Simulation summary

Pb2TiVO6 (I4mm) / r2SCAN+U / E_f -2.3 eV atom⁻¹
Be2(BO3)Br (No. 146) / r2SCAN+rVV10 / E_f -2.5 eV atom⁻¹
Lu2TeI2 (No. 164) / r2SCAN+rVV10 / E_f -1.3 eV atom⁻¹
Li3MnSb2 (No. 115) / r2SCAN / E_f -0.5 eV atom⁻¹
AgInOCl2 (No. 59) / r2SCAN / E_f -1.2 eV atom⁻¹
manganese uranate (No. 166) / r2SCAN+rVV10 / E_f -2.9 eV atom⁻¹
W2IrB (Cmcm) / PBE / E_f -0.2 eV atom⁻¹
titanium trichloride (No. 15) / r2SCAN+U+rVV10 / E_f -1.9 eV atom⁻¹; vs experiment: TiCl3 (phase not stated): formation enthalpy -172.3 kcal/mol (298 K, reduction equilibria)
NaCu2Sb2 (P4/nmm) / r2SCAN+rVV10 / E_f -0.1 eV atom⁻¹
molybdenite (molybdenum disulfide) (No. 194) / r2SCAN+rVV10 / E_f -1.0 eV atom⁻¹; vs experiment: formation enthalpy -276.1 kJ/mol (molybdenite, C7, 298.15 K)
TaV2H2 (P-6m2) / r2SCAN / E_f -0.1 eV atom⁻¹
Al5Cr3O12 (P1) / r2SCAN+U / E_f -3.0 eV atom⁻¹